Calculated properties

[DFT (LDA)] TaWReS₆ (space group Cm), two-dimensional crystal, 2 ML (remark: doubtful): ionisation energy = 5.50 eV
[DFT (LDA)] fluorite-type PtIn₂, Sn at the Pt position, Sn doping level: 25%: density of electronic states g(E) within roughly 0.4 eV on either side of the Fermi level = 0.311 states/eV per atom
[HISS] CaZr5N6 (space group C2/m), (010) surface, 4.9 Å film (remark: doubtful): WF = 2.75 eV
[PBEsol+D3(BJ)] NaCuC₂ (110) surface (space group P4/mmm), 10.5-Å-thick slab: E_vac − E_CBM = 3.87 eV
[B1WC] BaMgAg₂V₂O₈ (space group P3̄), Zr at the vanadium position, Zr doping level: 25%: computed largest gap near EF = 2.598 eV, total magnetic moment per cell = 1 μ_B, maximum spin magnetic moment on a single atom = 0.340 μ_B
[hybrid DFT (HSE06)] ZrNbMoIr (space group F-43m), neutral Mo vacancy, 32-atom cell, from the pure elements (remark: doubtful: it includes the strain energy of another functional's geometry): formation energy E_f = 1.20 eV
[DFT (PBEsol)] YCrO4F (space group C2/m), neutral O vacancy (site 1 of 3), 28-atom cell: total magnetic moment per cell = 2 μ_B, maximum spin magnetic moment on a single atom = 1.284 μ_B
[PET-OMat-S (machine-learned potential)] Pt₃In₂ (space group P6₃/mmc), Sb at the In position (site 3 of 3), 1 in every 16 substituted: substitution energy E_sub = 0.47 eV